Computed values

Compound & System & Theory & Remark & Result \\
\hline
amorphous indium-zinc oxide (1:1 In:Zn) & In atom (bonded to 5 O; 2.73 Å from the defect) at an O vacancy (charge 0; the missing O was bonded to 3 In and 1 Zn; nearest metals Zn at 1.9 Å, In at 2.1 Å, In at 2.2 Å, In at 2.7 Å and Zn at 3.3 Å) & HSE06 on r2SCAN geometries & such values missed their lab check, which had only other elements; a learned potential made the glass; the structure isn't a minimum in HSE06; it may ionize in a larger cell & C_Q(¹¹⁵In) -284 MHz \\
amorphous form of InGaZnO$_4$ & In atom (bonded to 6 O; 2.76 Å from the defect) at an O vacancy (charge 0; the missing O was bonded to 3 In and 1 Ga; nearest metals In at 1.5 Å, In at 2.1 Å, Ga at 2.5 Å, In at 2.8 Å and Ga at 3.5 Å) & r²SCAN & such values missed their lab check, which had only other elements; a learned potential made the glass & C_Q(¹¹⁵In) 237 MHz; asymmetry parameter of the nuclear quadrupole interaction 0.75 \\